{"compound": "Nb2 Rh3 Zn1", "space_group": "P4/mmm", "method": "SevenNet-l3i5 (machine-learned potential)", "bulk elastic modulus [GPa]": 182}
{"compound": "(010) Ir1 Pd1 Si2 surface", "space_group": "Pmc2_1", "system": "18.2 Å film", "method": "r²SCAN", "remark": "doubtful", "vacuum work function [eV]": 4.3}
{"compound": "(110) Mo1 V1 surface", "space_group": "Pm-3m", "system": "10.7 Å film", "method": "r²SCAN+rVV10", "calculated energy band gap [eV]": 0.0}
{"compound": "Pd2Cu", "space_group": "I4/mmm", "system": "(101) surface, 13.2 Å film", "method": "HSE", "remark": "doubtful: it includes the strain energy of another functional's geometry", "surface formation energy [J m⁻²]": 1.6}
{"compound": "Mo1 Ti1", "space_group": "Pm-3m", "method": "GGA-PBEsol", "N(E) within ~0.4 eV of E_F [states/eV per atom]": 1.474, "enthalpy of mixing ΔH_mix with respect to pure Im-3m molybdenum and Im-3m titanium [meV atom⁻¹]": -100.2}
{"compound": "Au3 Bi2 Na2 Rb1", "space_group": "R-3m", "system": "Ba atom occupying a Rb lattice site, 1 in 4", "method": "vdW-DF", "remark": "doubtful: it includes the strain energy of another functional's geometry", "substitution energy E_sub [eV]": -0.6}
{"compound": "BaPd3Ga2", "space_group": "P6/mmm", "method": "optPBE-vdW", "N(E) within ~0.4 eV of E_F [states/eV per atom]": 0.331}
{"compound": "BaNb4O6", "space_group": "Cmmm", "system": "Sb substituting for Nb (5-fold site), 1 in 12", "method": "GGA-PBEsol", "N(E) within ~0.4 eV of E_F [states/eV per atom]": 0.266}
{"compound": "CoPtNi2Al2", "space_group": "P4mm", "system": "(110) surface, 6.0 Å film", "method": "GGA-PBEsol", "N(E) within ~0.2 eV of E_F [states/eV per atom]": 0.858, "DOS spin polarization near E_F [%]": -29.92, "maximum spin magnetic moment on a single atom [μB]": 1.307}
{"compound": "open-framework elemental silicon (Si24)", "space_group": "Cmcm", "system": "Be substitutional (site 2 of 3), 1.67% Be", "method": "EV93", "total magnetic moment per cell [μB]": 0.023, "maximum spin magnetic moment on a single atom [μB]": 0.000}
{"compound": "Ru1 Ta3", "space_group": "P4/mmm", "system": "Fe atom occupying a Ru lattice site, 1 in 8", "method": "MACE-MPA-0 (machine-learned potential)", "substitution energy E_sub [eV]": 0.9}
{"compound": "Ni4 Si4 Zr3", "space_group": "Immm", "system": "Hf atom occupying a Zr lattice site (12-fold site), 1 in 9", "method": "rVV10", "remark": "doubtful: it includes the strain energy of another functional's geometry", "substitution energy E_sub [eV]": 0.1}
{"compound": "Ag1 Fe1 O8 S2", "space_group": "C2/m", "method": "HSE", "remark": "not the ground state", "a-axis lattice constant [angstrom]": 8.239, "cell length b [angstrom]": 5.194, "unit-cell parameter c [angstrom]": 7.691}
{"compound": "Se6 Sn2 Te1", "system": "neutral Te on the Sn site in a sheet, 27-atom cell", "method": "r²SCAN", "IP [eV]": 5.8}
{"compound": "LaPdTl", "space_group": "P31m", "system": "neutral La-on-Pd antisite (9-fold site), 27-atom cell, from the pure elements", "method": "GGA-PBEsol", "defect formation energy [eV]": 2.8}
{"compound": "Ba1 F1 Sb1 Se2", "space_group": "P2_1/c", "system": "isolated sheet, 1 layer", "method": "HSE12+SOC", "electron effective mass [m_e]": 0.26}